When the (101) surface of Cs2TeI4 (space group I4/mmm) (6.4 Å film) is calculated with HSE06, the computed E_g^dir is 2.720 eV.
We ran HISS on the (11-20) surface of Al2B3P4As (space group R3m) (3.5 Å film) and found that its computed E_g^dir is 1.925 eV.
We ran TASK on the (100) facet of AuAsO4 (space group I-4) (12.1 Å thick film) and found that its computed E_g^dir is 2.239 eV.
When the (10-10) facet of Cs2ThI6 (space group P-3m1) (14.5 Å thick film) is calculated with r²SCAN+rVV10, the computed E_g^dir is 3.487 eV.